Within PBEsol on rescaled r2SCAN geometries, cleavage through a sheet of Zn on Si sites in the (111) plane of Si (Fd-3m) (1.95 Zn per nm² or 1 per 4 primitive cells of the plane, neutral cell, cut between atomic planes 2.36 Å apart) (remark: not checked against measurements) is found to have a change in work of separation per Zn solute atom vs. the undoped crystal, without surface relaxation of -1.08 eV, an ideal cleavage strength (rigid separation, estimated at the opening where the r2SCAN stress peaks) of 19.7 GPa and an estimated change in peak cohesive stress (σ_max − σ_max,pure)/σ_max,pure at the r2SCAN peak-traction opening of -7.8 %.